{"formula": "bare Mo(110)", "case": "ordered monolayer of the phosphonic acid C12H27O3P (R-PO(OH)2 → RPO3* + H2, R = dodecyl), 3.58 molecules per nm², 1 per cell", "xc": "BEEF-vdW on rev-vdW-DF2 geometries", "remark": "not checked against measurements", "ΔE_rxn per molecule (vs uncoated surface + gas, negative if favourable) [eV]": -3.75, "work function Φ of the uncoated substrate [eV]": 4.79}
{"formula": "fluorinated monoclinic HfO2(-111), with 18.3 F per nm²", "case": "ligand transfer F* + Al(CH3)3 → CH3* + AlF(CH3)2, which hands CH3 to a top Hf atom (originally bonded to 5 F and 3 O), 1.31 nm² cell", "xc": "RPBE//r²SCAN+rVV10", "remark": "r2SCAN+rVV10 missed its lab check on barriers; a higher saddle may lie on the way; the starting site has a lower form; the surface is metastable, as it has a lower form", "intrinsic barrier from the adsorbed state [eV]": 0.60, "apparent activation barrier relative to the separated reactants [eV]": 0.70, "reverse activation energy from the adsorbed products [eV]": 1.47, "highest overall barrier between any state and a later state, with the desorption step counted [eV]": 1.17}
{"formula": "isolated neutral Be–Cd atom pair", "case": "lowest-energy electronic solution found, vs. two non-interacting atoms", "xc": "scalar-relativistic Hartree-Fock", "remark": "not checked against measurements", "interatomic potential energy U(r) at r = 0.125 Å [eV]": 8807.4, "interatomic potential energy U(r) at r = 0.15 Å [eV]": 6401.5, "interatomic potential energy U(r) at r = 0.2 Å [eV]": 3799.7, "interatomic potential energy U(r) at r = 0.25 Å [eV]": 2436.9, "interatomic potential energy U(r) at r = 0.3 Å [eV]": 1611.8, "interatomic potential energy U(r) at r = 0.35 Å [eV]": 1100.4}
{"formula": "gas-phase dissociative electron attachment e⁻ + HfCp2F2 → HfCpF2⁻ + Cp", "xc": "PBE0-D3(BJ)//ωB97X-D3(BJ)", "remark": "not checked against measurements", "thermochemical threshold E_th(0 K) [eV]": 3.44}
{"formula": "disilicon dinitride oxide", "sg": "#36", "case": "vanadium-for-silicon substitution", "xc": "HSE06", "remark": "this method missed its lab check", "upper limit of the stable charge-state range [e]": 1}
{"formula": "a-Si₃N₄ surface bearing 4.3 NH₂ groups and 4.3 NH groups per nm²", "case": "reaction [CH3O3S]* + Ru(tmm)(CO)3 → [CH3O3S]Ru(tmm)(CO)2* + CO (Ru(tmm)(CO)3 = tricarbonyl(trimethylenemethane)ruthenium) at a full inhibitor layer of methanesulfonic acid (bound by MeSO3H + NH2* → CH3SO3* + NH3; 3.4 per nm²), 10 Pa gas pressure, 1.16 nm² cell", "xc": "transition-state theory on r²SCAN+rVV10", "remark": "not checked against measurements; its edge-sharing tetrahedra may be unusually reactive; one patch of a glass that a learned potential made; the slab has a lower form; with estimated vibrations", "Arrhenius activation energy for desorption of the gaseous product at 250 °C [eV]": 0.13, "log₁₀ of the Arrhenius prefactor for desorption of the gaseous reaction product, in s⁻¹, at 250 °C": 13.6, "log10 of the desorption rate constant of the gaseous product in s⁻¹ at 250 °C": 12.3}
{"formula": "α-cristobalite SiO₂(101) (4.9 single silanols per nm²) with adsorbed H₂O", "case": "molecular adsorption, coverage 0.61 nm⁻²", "xc": "RPA@PBEsol//r²SCAN+rVV10", "remark": "the same calculation in CCSD(T)-corrected RPA+rSE missed its lab check", "adsorbate binding energy E_b (more negative = stronger binding) [eV]": -0.60}
{"formula": "P segregated at the Σ9 (221)[11̄0] symmetric tilt grain boundary in fcc Ir", "case": "area per solute atom of 0.89 nm²", "xc": "r²SCAN", "remark": "not checked against measurements", "energy change on moving the solute from a substitutional site in bulk Ir to the free-surface site where cleavage leaves it [eV]": -3.55}
{"formula": "gas-phase DEA reaction MnF₄ + e⁻ → MnF₃ + F⁻", "xc": "ωB97M-V//ωB97X-D3(BJ)", "remark": "not checked against measurements", "thermochemical threshold E_th(0 K) [eV]": -1.08}
{"formula": "B at the symmetric Σ11 (113)[11̄0] tilt GB in face-centered cubic Cu", "case": "interstitial impurity, 3.14 impurity atoms per nm²", "xc": "LAK + Landauer transport", "remark": "the same calculation in r2SCAN missed its lab check on pure metals' clean boundaries; may not be converged", "additional specific resistance due to the solute [fΩ m²]": 0.225, "AR [fΩ m²]": 0.292, "mean electron reflectivity [%]": 24.9, "areal Landauer conductance [×10¹⁵ S/m²]": 0.8511}
{"formula": "initially bare Ru(0001), after adsorbing 23.8 O per nm²", "case": "0.76 nm² cell", "xc": "r²SCAN+rVV10", "remark": "a rebuilt layer, which a real surface needn't reach; from a provisional projection; r2SCAN+rVV10's magnetism here may be an artefact", "mean O–Ru pair ICOHP for added O located more than 0.6 Å below the topmost of its 3 bonded Ru [eV]": -3.75, "average ICOBI-derived bond order between added O and its bonded Ru neighbors (3 in all, at least one more than 0.6 Å above it)": 0.47}
{"formula": "Sc(CH₃NCH₂)(a) → Sc(a) + CH₃NCH₂(a) on the Al₃Sc(111) surface terminated by both Al and Sc", "xc": "rev-vdW-DF2", "remark": "the saddle is mainly another motion than the bond's breaking", "breaking Sc-N bond distance at the TS [angstrom]": 2.21, "ν_imag of the transition state (magnitude, slab frozen) [cm-1]": 34, "Bader charge on the adsorbate in the transition state (net) [e]": -0.47, "ZPE correction to E_a,fwd [eV]": -0.03}
{"formula": "the gas-phase reaction GeCpCl3 → GeCpCl2 + Cl", "xc": "ωB97M-V//PBE0-D3(BJ)", "bond dissociation enthalpy at 298 K [kJ/mol]": 384.0, "Gibbs free energy of reaction at 298 K and 1 bar [kJ/mol]": 340, "Gibbs free energy of reaction at 500 K and 1 bar [kJ/mol]": 309, "Gibbs free energy of reaction at 700 K and 1 bar [kJ/mol]": 278}
{"formula": "reaction in water in which peracetic acid oxidizes the Si–Si bond of Si(SiH₃)(OH)F–SiH₃ (a molecular model of silicon)", "case": "3 extra explicit H2O, [etchant] = 1 M, multistep oxidation pathway", "xc": "ωB97M-V/SMD//B3LYP-D4", "remark": "this method missed its lab check; the change with temperature is unreliable", "activation free energy at 80 °C (largest rise from the reactants or any earlier minimum) [kJ/mol]": 72.6, "log10 of the Eyring rate constant per bond (s⁻¹) at 80 °C and 1 M etchant": 2.1}
{"formula": "clean (111) surface of copper in comparison with amorphous SiO₂ bearing 4.1 OH per square nanometer", "case": "initial uptake of (cyclopentadienyl)tris(dimethylamido)hafnium after the inhibitor acetylacetone (enol) (100 Pa; a layer with a one-molecule gap in each cell wherever it stays), 10 Pa precursor partial pressure", "xc": "transition-state theory on rev-vdW-DF2//r²SCAN+rVV10 (no better than guessing on published processes)", "remark": "this method missed its lab check on sticking probabilities; first steps on ideal surfaces, not a film's selectivity; one patch of a glass that a learned potential made; the slab has a lower form; this approach missed its lab check on selectivity; uptake on Cu(111) is rough", "log10 of the uptake rate ratio of Cu(111) to SiO₂ at 150 °C": -1.6, "log10 of the uptake rate ratio of Cu(111) to SiO₂ at 250 °C": -2.5, "log10 of the uptake rate ratio of Cu(111) to SiO₂ at 350 °C": -3.1}
{"formula": "clean Si0.75Ge0.25(001)-2×1", "case": "band of the wag of SiH2 bonded to two Si (mixed with the twist of SiH2 bonded to two Si; one mode per cell) at the reacting site after the step Si2H6(g) → Si2H5* + H* (at the two atoms of one dimer (bare Si and bare Si)), lateral cell size 2.4 nm²", "xc": "rev-vdW-DF2", "remark": "the product may have lower forms", "band position (harmonic approximation) [cm-1]": 625}